Calculated properties

At the r2SCAN level, NiAg$_{3}$ (space group I4/mmm) shows a theoretical bandgap of 0.00 eV. At the HSE06 level, MgTiRuIr (space group F$\bar{4}$3m) ((111) plane strained biaxially by +1%) shows a theoretical bandgap of 0.00 eV. At the HSE03 level, BaTeBr (space group Immm) shows a theoretical bandgap of 0.90 eV. At the optB88-vdW level, Zr3NiN (space group Cmcm) shows a theoretical bandgap of 0.00 eV. According to HSEsol+SOC, Cu$_{2}$ZnSnSe$_{3}$Te (space group Cm) ((001) plane strained biaxially by -1.2%) (remark: doubtful) has a theoretical bandgap of 0.35 eV. According to LDA, magnesium metastannate (space group R$\bar{3}$c) has a theoretical bandgap of 2.21 eV. In experiments on MgSnO3 (phase not stated), the optical gap is 3.38 eV (film, direct allowed, spray-deposited from 1:1 Mg:Sn solution, annealed at 500 C, Tauc plot). At the evGW0@PBEsol level, Ba$_{2}$CuAgCd$_{2}$S$_{5}$ (space group Cm) ((001) plane strained biaxially by +0.75%) shows a theoretical bandgap of 1.74 eV. At the HSE06 level, MgGa2SiN4 (space group I-42m) (at 9 GPa) shows a theoretical bandgap of 4.56 eV.